Simulation summary

Q: What does MS-B86bl give for the IrNi (0 0 1) surface in I4_1/amd (9.3 Å thick film)?
A: The density of states within about 0.2 eV of the Fermi level is 1.406 states/eV per atom.

Task: estimate the DFT-r2SCAN result for YScSb in P4/nmm.
Answer: density of states within about 0.2 eV of the Fermi level 0.811 states/eV per atom

Task: estimate the DFT-HSE06 result for the (010) surface of ZrInSb2 in Amm2 (7.9 Å film).
Answer: density of states within about 0.2 eV of the Fermi level 0.329 states/eV per atom

Q: What does DFT-HSE06 give for the Pd7In3 (0 1 0) surface in C2/m (8.2 Å thick film)?
A: The density of states within about 0.2 eV of the Fermi level is 0.292 states/eV per atom.

Task: estimate the DFT-r2SCAN result for the Co2PtTe6 (10-10) surface in P-31m (11.6 Å thick film).
Answer: density of states within about 0.2 eV of the Fermi level 0.556 states/eV per atom

Task: estimate the N12 result for the (101) surface of ε-Ti2N in P42/mnm (10.2 Å film).
Answer: density of states within about 0.2 eV of the Fermi level 0.995 states/eV per atom

Q: What does r2SCAN+SOC give for CaZrP2 in R3m?
A: The density of states within about 0.2 eV of the Fermi level is 0.148 states/eV per atom.

Q: What does DFT (LDA) give for PuIn in P4/mmm?
A: The density of states within about 0.2 eV of the Fermi level is 2.505 states/eV per atom, the mean Fermi velocity is 1.664 10⁵ m/s, the spin polarisation near the Fermi level is 79.43 % and the largest spin moment on one atom is 5.112 μB.

Task: estimate the DFT-r2SCAN result for the Ca4Ag2InGa (11-20) surface in R-3m (10.4 Å thick film).
Answer: density of states within about 0.2 eV of the Fermi level 0.679 states/eV per atom

Task: estimate the DFT-PBEsol result for the Pd5Se (1 0 0) surface in C2/m (3.8 Å thick film).
Answer: density of states within about 0.2 eV of the Fermi level 1.415 states/eV per atom

Q: What does DFT-r2SCAN give for the YNiAl2 (1 0 0) surface in Cmmm (4.2 Å thick film)?
A: The density of states within about 0.2 eV of the Fermi level is 0.888 states/eV per atom.

Task: estimate the DFT-r2SCAN result for the (100) surface of Ti2PdNi2 in P4/mbm (6.7 Å film).
Answer: density of states within about 0.2 eV of the Fermi level 0.907 states/eV per atom

Q: What does r2SCAN+rVV10 give for the Nb5CrMn4 (1 1 0) surface in P4/mmm (8.6 Å thick film)?
A: The density of states within about 0.2 eV of the Fermi level is 0.587 states/eV per atom, the spin polarisation near the Fermi level is -36.29 % and the largest spin moment on one atom is 3.157 μB.

Task: estimate the DFT-HSE06 result for the (001) surface of Ca3Pd2As4 in C2/m (16.1 Å film).
Answer: density of states within about 0.2 eV of the Fermi level 0.425 states/eV per atom

Task: estimate the DFT-r2SCAN result for the YMn2GeSi (1 0 0) surface in I4mm (7.7 Å thick film).
Answer: density of states within about 0.2 eV of the Fermi level 0.515 states/eV per atom, spin polarisation near the Fermi level -5.86 % and largest spin moment on one atom 3.333 μB

Q: What does DFT-r2SCAN give for the MoPd2 (0001) surface in R-3m (13.5 Å thick film)?
A: The density of states within about 0.2 eV of the Fermi level is 1.013 states/eV per atom.

Task: estimate the DFT-PBEsol result for a thin (110)-oriented layer of PtCuAl (about 8 Å thick, with nickel in place of the outermost copper) (remark: doubtful).
Answer: density of states within about 0.2 eV of the Fermi level 0.612 states/eV per atom

Task: estimate the HSE12s result for the MgNi2Si2 (1 0 0) surface in I4/mmm (7.6 Å thick film).
Answer: density of states within about 0.2 eV of the Fermi level 0.403 states/eV per atom

Q: What does DFT-r2SCAN give for the Pd3Se2 (0001) surface in R32 (10.4 Å thick film)?
A: The density of states within about 0.2 eV of the Fermi level is 0.691 states/eV per atom.

Task: estimate the r2SCAN+D3(BJ) result for CsRbO2Cl in Cm.
Answer: density of states within about 0.2 eV of the Fermi level 1.796 states/eV per atom

Q: What does DFT-HSE06 give for the ScRhGe (0 1 0) surface in Pnma (4.1 Å thick film)?
A: The density of states within about 0.2 eV of the Fermi level is 0.566 states/eV per atom.

Task: estimate the r2SCAN+D3(BJ) result for Mg2Ga2Al3 in C2/m.
Answer: density of states within about 0.2 eV of the Fermi level 0.263 states/eV per atom

Q: What does DFT-r2SCAN give for the K2N2Cl (0 1 0) surface in C2/m (10.5 Å thick film)?
A: The density of states within about 0.2 eV of the Fermi level is 0.635 states/eV per atom.

Task: estimate the DFT-r2SCAN result for a thin (100)-oriented layer of TiFePt2 (thickness ≈ 8 Å, indexed as {110} in the underlying tetragonal cell, Ru substituted for the outermost Fe) (remark: doubtful).
Answer: density of states within about 0.2 eV of the Fermi level 0.648 states/eV per atom, spin polarisation near the Fermi level -28.89 % and largest spin moment on one atom 3.014 μB